Calculations on the reaction [C4H9S]* + Ta(NMe2)5 → NMe2* + [C4H9S]Ta(NMe2)4 (Ta(NMe2)5 = pentakis(dimethylamido)tantalum) at a full inhibitor layer of butanethiol (bound by BuSH → C4H9S* + ½ H2; 6.1 per nm²), less one molecule per cell, on clean (111) surface of copper (1.48 nm² cell) with rev-vdW-DF2//r2SCAN+rVV10 (remark: not checked against measurements; a surface atom is drawn up, over an unknown barrier; an inhibitor lifts off the surface, over an unknown barrier; includes a rearrangement of the surface; the top may be a constrained point on the way into the layer) yield a TS energy relative to separated reactants of 2.16 eV.